crystal	symmetry	case	functional	result
RhCo2Al4	No. 166	-	PET-OMat-S (machine-learned potential)	polycrystalline shear modulus in the Voigt-Reuss-Hill approximation 78.83 GPa; Hill Young's modulus E_H 199.8 GPa; second-order elastic constant C11 261.7 GPa; second-order elastic constant C12 94.68 GPa; second-order elastic constant C13 83.27 GPa; second-order elastic constant C33 242.2 GPa
NiAs-type scandium monotelluride	No. 194	Mn_{Sc}, 1 of 18 replaced	SCAN+rVV10	density of electronic states g(E) within roughly 0.4 eV on either side of the Fermi level 0.685 states/eV per atom; electron spin polarization in an energy window around E_F -5.44 %; largest local spin magnetic moment μ_spin 4.090 μB
Y2Sc4AlIn3N10	C2	-	DFT (PBEsol)	formation energy from the elements -1.24 eV atom⁻¹
Mg2YAg	F-43m	(110) surface, 12.4 Å film	HSEsol+SOC	density of electronic states g(E) within roughly 0.2 eV on either side of the Fermi level 0.596 states/eV per atom